reaction CF3C(O)2CHC(CF3)O* → hfac* + O* on Ru(0001), hfac: hexafluoroacetylacetonate by r2SCAN+rVV10//rev-vdW-DF2 (remark: the same calculation in rev-vdW-DF2 missed its lab check) → forward barrier E_a,fwd, referenced to the adsorbed reactant 0.35 eV
reaction Ir(acac)(CO)2* → Ir(CH3C(O)CC(CH3)O)(CO)2* + H* on Ir(111) precovered with 5.6 CO per nm², 1.61 nm² cell, acac: acetylacetonate by r2SCAN+rVV10//rev-vdW-DF2 (remark: the same calculation in rev-vdW-DF2 missed its lab check on clean surfaces' barriers) → forward barrier E_a,fwd, referenced to the adsorbed reactant 1.04 eV, E_TS − E(separately adsorbed products) 1.54 eV, apparent activation barrier, referenced to the gas-phase reactant -1.63 eV
surface reaction CCHC(ads) → CHC(ads) + C(ads) on oxygen-covered Rh(111) (13.9 O atoms/nm²), simulation cell of 1.01 nm² in the surface plane by r2SCAN+rVV10//rev-vdW-DF2 (remark: the same calculation in rev-vdW-DF2 missed its lab check on clean surfaces' barriers; the surface itself rearranges; the layer rearranges into a higher form than its reference, and a lower one may exist; an adsorbed state may be short-lived; the saddle has no imaginary mode on a rigid slab; the barrier may be too low, as DFT didn't follow the whole path; the slab's lower magnetic state isn't used) → forward barrier E_a,fwd, referenced to the adsorbed reactant 2.46 eV
the reaction NHNH* → NHN* + H* on Mo(111) by RPBE//rev-vdW-DF2 → forward barrier E_a,fwd, referenced to the adsorbed reactant 0.87 eV, apparent activation barrier, referenced to the gas-phase reactant -1.35 eV
H atom transfer from adsorbed CH3N to the Si-terminated C54-TiSi2(111) surface, leaving CH2N* by RPBE//rev-vdW-DF2 → forward barrier E_a,fwd, referenced to the adsorbed reactant 1.26 eV
SiClF3* → SiF3* + Cl* on the Mo/Si-terminated (110) surface of tetragonal MoSi2 by RPBE//rev-vdW-DF2 (remark: the reactant is unbound in this method, so this means little) → forward barrier E_a,fwd, referenced to the adsorbed reactant 0.54 eV